Computed values

PtSi4 in P4/nbm by PBE -> lattice constant a 5.749 Å, lattice constant c 4.618 Å, density 6.690 g/cm³, mean distance to the nearest neighbour 2.507 Å, shortest distance from Si to its first shell of neighbours 2.507 Å, longest distance from Si to its first shell of neighbours 3.118 Å
CuBiBr2I2 in P2/m, at 3 GPa by PBE+D3(BJ) -> lattice constant a 6.201 Å, lattice constant b 3.979 Å, lattice constant c 6.966 Å, density 6.637 g/cm³, mean distance to the nearest neighbour 2.803 Å, shortest distance from I to its first shell of neighbours 2.735 Å
BaSr2Ti3O9 in P4/mmm, +1.5% uniaxial strain along [110] by PBEsol -> lattice constant a 3.945 Å, lattice constant c 11.72 Å, density 5.464 g/cm³, mean distance to the nearest neighbour 2.116 Å, shortest distance from Ba to its first shell of neighbours 2.764 Å, longest distance from Ba to its first shell of neighbours 2.825 Å
Al2NiRu in P4/mmm, -2% biaxial strain in the (001) plane by PBEsol -> lattice constant a 2.912 Å, lattice constant c 5.769 Å, density 7.255 g/cm³, mean distance to the nearest neighbour 2.510 Å, shortest distance from Ru to its first shell of neighbours 2.523 Å, longest distance from Ru to its first shell of neighbours 2.912 Å
HfSrO3 in P4/mbm by PBEsol -> lattice constant a 5.719 Å, lattice constant c 4.141 Å, density 7.702 g/cm³, mean distance to the nearest neighbour 2.177 Å, shortest distance from O to its first shell of neighbours 2.070 Å, longest distance from O to its first shell of neighbours 2.071 Å [lab value: HfSrO3 (perovskite): density 7.74 g/cm³ (from unit-cell volume)]
Pt4TaS10 in C2/m by PBE+D3(BJ) -> lattice constant a 20.85 Å, lattice constant b 3.540 Å, lattice constant c 7.923 Å, density 7.791 g/cm³, mean distance to the nearest neighbour 2.398 Å, β of the conventional cell 110.8 °
Ag2AsO3F in C2/c by PBEsol -> lattice constant a 9.767 Å, lattice constant b 5.354 Å, lattice constant c 15.06 Å, density 6.063 g/cm³, mean distance to the nearest neighbour 1.884 Å, β of the conventional cell 95.64 °
rock-salt AlAs in Fm-3m by PBE -> lattice constant a 5.306 Å, density 4.531 g/cm³, mean distance to the nearest neighbour 2.653 Å [lab value: AlAs (F-43m): density 3.73 g/cm³ (300 K)]